Computed values

- (10-10)-oriented Ti4Al2CN surface [P-3m1, trigonal], 5.3 Å slab: PBE avg. NN distance rNN 2.218 Å, slab thickness between the outermost nuclei 5.889 Å, shortest interatomic distance 2.013 Å
- (0 1 0)-oriented ScGe surface [Cmcm, orthorhombic], 15.2 Å slab: PBE avg. NN distance rNN 2.732 Å, slab thickness between the outermost nuclei 12.62 Å, shortest interatomic distance 2.628 Å
- (11-20)-oriented Ti2Co3Al3 surface [R3m, rhombohedral], 6.9 Å slab: PBEsol avg. NN distance rNN 2.461 Å, slab thickness between the outermost nuclei 5.809 Å, shortest interatomic distance 2.220 Å
- (1 0 1)-oriented φ-AgIn2 surface [I4/mcm, tetragonal], 10.8 Å slab: PBEsol avg. NN distance rNN 2.854 Å, slab thickness between the outermost nuclei 9.552 Å, shortest interatomic distance 2.815 Å
- Ga2TeSe [P-3m1], sheet, 1 layer: PBE+D3(BJ) avg. NN distance rNN 2.514 Å, distance between the outermost atomic planes 4.907 Å, a-axis length 3.932 Å
- (1 1 0)-oriented Ti2PdZn surface [P4/mmm, tetragonal], 9.0 Å slab: PBEsol avg. NN distance rNN 2.680 Å, slab thickness between the outermost nuclei 7.521 Å, shortest interatomic distance 2.621 Å
- (1 0 0)-oriented rutile TiO2 surface [P42/mnm, tetragonal], 6.9 Å slab: PBEsol avg. NN distance rNN 1.864 Å, slab thickness between the outermost nuclei 6.445 Å, shortest interatomic distance 1.837 Å
- Ni2AsBi [P-6m2], (11-20) surface, 3.8 Å film: r2SCAN avg. NN distance rNN 2.363 Å, slab thickness between the outermost nuclei 2.826 Å, shortest interatomic distance 2.292 Å